{"compound": "Ir(111) surface with a 1/4 ML (2×2) oxygen overlayer in fcc hollow sites", "system": "surface Ir atom (bonded to 9 Ir, and to O of the adsorbate; 1.2 Å below the adsorbate-free surface's top heavy atom; one of 2 alike) beside intact adsorbed hexafluoroacetylacetone (enol), at a coverage of 0.98/nm²", "method": "r²SCAN ΔSCF on r²SCAN+rVV10 geometries", "remark": "its lab check passed, but had no case like this; a bond of the surface opens", "core-level Ir 4f7/2 binding energy (from the Fermi level, calibrated to one measured line) [eV]": 60.51, "core-level Ir 4f7/2 binding-energy shift (relative to the substrate's own line) [eV]": -0.30, "initial-state part of the Ir 4f7/2 shift (relative to the substrate's own line) [eV]": -0.32, "final-state (screening) part of the Ir 4f7/2 shift (relative to the substrate's own line) [eV]": 0.02}